Calculated properties

FeCo4 (I4/mmm) (uniaxial strain ∥ [100]: -1%) was studied in MEAM (force field), where its cell volume per atom equals 11.2 Å^3/atom. rutile SnO2 was studied in BLYP, where its softest optical mode frequency at q = 0 (negative if unstable) equals 84.40 cm^-1. Ag2In3 (C2/m) was studied in rVV10 (remark: doubtful: the k-mesh, or the interpolation on it, may be too coarse), where its electronic DOS in a window of about ±0.2 eV centered on the Fermi energy equals 0.358 states/eV per atom. Within PET-OMAD-S (machine-learned potential), B4SbP3 (P-43m) is found to have an E_form of -0.14 eV per atom.